Computed values

Task: estimate the PBEsol ΔSCF on r2SCAN+rVV10 geometries result for a Ru atom (bonded to H and 5 C, and to O and 3 Ru of the surface) of intact adsorbed (benzene)(1,3-cyclohexadiene)ruthenium on Ru(0001)-p(2×2)-O (θ = 1/4, hcp sites) (coverage 0.99 per nm²) (remark: its lab check passed, but had no case like this; partly dissociated, with a bond stretched by over 18%; at best metastable, as a reacted form is lower; less sure for a transition metal in a compound).
Answer: BE(Ru 3d5/2) relative to the Fermi edge with single-line experimental calibration 279.66 eV and Ru 3d5/2 BE shift from the substrate signal -0.33 eV